one-shot HSE06 on r2SCAN+rVV10 orbitals and geometries run on a free-standing (001) film of 6 cation layers cut from polar orthorhombic (Pca21) Hf0.5Zr0.5O2, polar axis c, Hf and Zr in alternate planes, at +1.5% biaxial strain, bare, faces named by its polarization as cut (remark: not checked against measurements) finished: energy of the equally strained crystal that it was cut from relative to the bulk monoclinic (P21/c) phase without strain = 88.9 meV per cation